Formula & Symmetry & Case & Method & Remark & ¹⁷O HFC principal value Aii (lowest in magnitude) [MHz] & Oxygen-17 hyperfine interaction tensor eigenvalue with the middle absolute value [MHz] & ¹⁷O principal hyperfine coupling constant (largest in magnitude) [MHz] & Core-polarization contribution to the ¹⁷O isotropic hyperfine coupling constant [MHz] \\
\hline
polar orthorhombic HfO₂ & Pca2₁, no. 29 & Ti_Hf-Y_Hf complex, charge 0, spin 1/2, about C1 symmetry, nucleus: O with 1 Ti at 1.88 Å, 1 Hf at 2.22 Å and 1 Y at 2.55 Å, 2.25 Å from the atom with the most spin & DFT-HSE06 & a lower, rearranged state exists; the electron may be partly the host's own & 10.9 & 12.4 & -168 & 52.6 \\
sapphire (Al₂O₃) & - & Hf_Al-Mg_Al complex, charge -1, spin 1/2, about C3 symmetry, nucleus: O with 4 Al at 1.86 to 1.98 Å, 3.37 Å from the atom with the most spin, mean of 3 alike & DFT-HSE06 & - & -16.6 & -16.6 & -21.1 & 0.69 \\
hexagonal La₂O₃ & - & Zr_La-V_O complex, charge +2, spin 1/2, on the O site with 4 La at a mean 2.39 Å, about C3v symmetry, nucleus: O with 6 La at 2.63 to 2.80 Å, 2.63 Å from the atom with the most spin, mean of 3 alike & DFT-HSE06 & - & -2.54 & -2.54 & -6.96 & 0.75 \\
cubic Y₂O₃ & Ia3̄, no. 206 & Hf_Y-Hᵢ complex, charge -1, spin 1/2, on the Y site with 6 O at a mean 2.28 Å, about C1 symmetry, nucleus: O with 4 Y at 2.21 to 2.30 Å, 2.25 Å from the atom with the most spin & DFT-HSE06 & - & -11.1 & -11.4 & -21.4 & 2.08 \\
HfZrO₄ & Pc, no. 7 & Al_Zr-C_O complex, polar orthorhombic phase, Hf and Zr in alternate (001) planes, charge 0, spin 1/2, on the O site with 1 Hf and 2 Zr at a mean 2.11 Å, about C1 symmetry, nucleus: O with 1 C at 1.48 Å, 1 Zr at 2.11 Å and 2 Hf at 2.21 to 2.84 Å, 1.48 Å from the atom with the most spin & DFT-HSE06 & - & 4.42 & 6.47 & -26.3 & 7.27 \\
m-ZrO₂ & - & N_O-Ta_Zr complex, charge -1, spin 1/2, on the O site with 4 Zr at a mean 2.21 Å, about C1 symmetry, nucleus: O with 1 Ta at 2.13 Å and 3 Zr at 2.19 to 2.28 Å, 2.13 Å from the atom with the most spin & DFT-HSE06 & - & 5.41 & 6.97 & -8.08 & 2.16 \\
MgO & Fm-3m & B on Mg's site next to Ga on Mg's site, charge +1, spin 1/2, about Cs symmetry, nucleus: O with 1 Ga at 1.96 Å and 4 Mg at 1.99 to 2.12 Å, 2.76 Å from the atom with the most spin, mean of 2 alike & DFT-HSE06 & this charge is never the stable one & -41.9 & -41.9 & -55.6 & 2.75 \\
rutile (TiO₂) & - & point defect Ru_Ti, charge +3, spin 1/2, about Cs symmetry, nucleus: O with 1 Ru at 1.84 Å and 2 Ti at 2.11 to 2.14 Å, 1.84 Å from the atom with the most spin, mean of 4 alike & DFT-HSE06 & - & 7.29 & 22.8 & -35.7 & 6.46 \\